DFT results

We ran GGA-PBEsol on Zr3O2 [#38] and found that its shear modulus μ is 84 GPa and its modulus of elasticity in tension is 215 GPa.
When cobalt digermanide [#225] is calculated with r²SCAN, the formation energy per atom is -0.01 eV atom⁻¹.
When the (110) surface of Sn2Tl2S3 [#15] is calculated with r2SCAN+rVV10, the ionisation energy is 4.58 eV.
We ran GGA-PBEsol on Mo5Nb6Hf [#156] and found that its square-wire resistivity ρ (w = 8 nm, T = 300 K) is 21.1 μΩ-cm.